Computed values

| Compound | Space group | System | Method | Remark | Result |
|---|---|---|---|---|---|
| SnGe₄(110) surface | I4₁/a, No. 88 | film thickness: 9.8 Å, termination: H | DFT (PBEsol) | - | E_vac − E_VBM 4.63 eV |
| Ba₃Mg₄La(110) surface | P4/mmm, No. 123 | 5.9 Å thin film | HSE06 hybrid DFT | - | density of states N(E) averaged over approximately EF ± 0.2 eV 1.046 states/eV per atom |
| Ca₂CuO₃ | Immm, No. 71 | - | r²SCAN+D3(BJ)+SOC | - | density of states N(E) averaged over approximately EF ± 0.4 eV 0.122 states/eV per atom |
| Zr3Co2Au | P4/mmm | neutral Zr vacancy (13-fold site), 24-atom cell | PBEsol+DMFT | - | largest persistent d-electron local moment in the paramagnet 0.493 Bohr magnetons; largest unscreened (instantaneous) d-shell local moment 1.507 Bohr magnetons |
| YAu3 | Pmmn | - | WC | - | calculated electronic band gap 0.00 eV |
| Mg₂Zn₃S₅ | I-4m2, No. 119 | - | r2SCAN meta-GGA | - | cell volume per atom 20.8 Å³ per atom |
| Mo₂Ir₃Co₃ | P-6m2, No. 187 | - | DFT-LDA | - | density of states N(E) averaged over approximately EF ± 0.4 eV 0.906 states/eV per atom; spin polarization near the Fermi level 1.73 %; largest on-site spin moment 0.393 Bohr magnetons |
| Mo₆PtAl | P-4m2, No. 115 | neutral aluminum-on-platinum antisite (AlPt), 32-atom supercell, referenced to the pure elements | SevenNet-0 (machine-learned potential) | - | formation energy 0.06 eV |
| Ti2TaNbC4 | Pmm2 | - | r2SCAN meta-GGA | - | cell parameter a 3.116 Å; lattice parameter b 4.409 Å; lattice constant c 6.220 Å |
| BaMnP₂S₈ | P-3, No. 147 | substitutional arsenic impurity at the phosphorus site (AsP), sublattice concentration 1/6 | HSE06 hybrid DFT | doubtful: the result may have an error that comes from the set-up or the analysis | calculated maximum gap around the Fermi energy 0.618 eV |
| TaV₅C₆(010) surface | C2/m, No. 12 | 8.9 Å thin film | MS1 | - | vacuum work function 4.29 eV |
| Sr₂Au | I4/mcm, No. 140 | - | r²SCAN+SOC | - | density of states N(E) averaged over approximately EF ± 0.4 eV 0.736 states/eV per atom |
| Sc₂RuBi | P4/mmm, No. 123 | - | DFT (PBEsol) | - | G_Hill 20.71 GPa; VRH Young's modulus 57.44 GPa; C11 198.3 GPa; C12 47.32 GPa; C13 55.97 GPa; C33 92.37 GPa |
| MgAu₆Zn₅ | C2/m, No. 12 | neutral zinc-site vacancy (VZn) (site 3 of 3), 24 atoms per supercell | r2SCAN meta-GGA | - | average outward relaxation of the first-neighbor shell around the defect -0.040 Å; maximum host-atom displacement 0.144 Å |
| Ni3Ti-type ZrPd₃(0001) surface | - | 6.9 Å thin film | r2SCAN meta-GGA | - | surface energy σ 1.81 J m⁻² |
| BaHfAs2 | R-3m | (11-20) surface, 8.0 Å film | mBEEF | - | calculated electronic band gap 0.55 eV |
| Cd₃Hg₂Se₂Te₃ | Cm, No. 8 | substitutional indium impurity at the cadmium site (InCd) (next to 4 Te), sublattice concentration 1/9 | r2SCAN meta-GGA | - | cell parameter a 14.95 Å; lattice parameter b 4.600 Å; lattice constant c 11.04 Å; ⟨dNN⟩ (dopant site, 4-fold coordination) 2.822 Å; volumetric strain based on volume per atom 1.013 % |
| ScPS₄ | P-1, No. 2 | ultrathin sheet, 2L | r²SCAN+D3(BJ) | - | energy of cleavage 0.29 J m⁻² |
| NaNiO₆I | P312, No. 149 | neutral nickel interstitial (Niᵢ), 27-atom supercell, referenced to the pure elements | DFT (PBEsol) | - | formation energy -0.30 eV |
| ZrGeO₄ | C2/c, No. 15 | substitutional iron impurity at the zirconium site (FeZr), sublattice concentration 1/4 | N12 | doubtful: it includes the strain energy of another functional's geometry | substitutional energy 9.98 eV |
| Sc₂Mn₃Al | R-3m, No. 166 | - | DFT-LDA | - | density of states N(E) averaged over approximately EF ± 0.4 eV 1.056 states/eV per atom |
| Hf₂IrAl₃ | R-3m, No. 166 | neutral iridium-site vacancy (VIr), 24 atoms per supercell | optB88-vdW | - | density of states N(E) averaged over approximately EF ± 0.4 eV 0.713 states/eV per atom |
| Bi₄Sb₂Se₄Te₅ | Cm, No. 8 | ultrathin sheet, 2L | DFT-LDA | doubtful | E_vac − E_VBM 5.15 eV |
| ZnTiO₃(110) surface | Cmc2₁, No. 36 | 11.8 Å thin film | r²SCAN+rVV10 | - | surface energy σ 1.39 J m⁻² |